First-principles data

PtLa2Ba in #160, in the unit cell of BaLa2Co; DFT (PBEsol); N(E) within ~0.2 eV of E_F 1.287 states/eV per atom; mean Fermi speed 2.116 10⁵ m/s
Hf2ZrSe4Te2 in #156; optB88-vdW; V/N 27.7 Å³/atom
Pb3S4 in #55; hybrid DFT (HSE06); theoretical smallest direct gap 0.494 eV
FeIr2Rh in I-4m2, at 2 GPa; PET-OMat-S (machine-learned potential) (remark: without LO-TO splitting); highest optical phonon frequency at Γ 223 1/cm
CoIr3 in #221, in the unit cell of Ir3Rh; rSCAN; total magnetic moment per atom 0.75 Bohr magnetons per atom
magnesium tungsten oxide in #15; DFT (r2SCAN); m_e* 2.11 m0
PtRuZrSc in #216; DFT-LDA (remark: without LO-TO splitting); highest optical phonon frequency at Γ 250 1/cm
SnMnNa2S4 in #82; hybrid DFT (HSE06) (remark: doubtful: it relaxed to a cell whose proportions differ from the given one's by over 8%); total magnetic moment per atom 0.00 Bohr magnetons per atom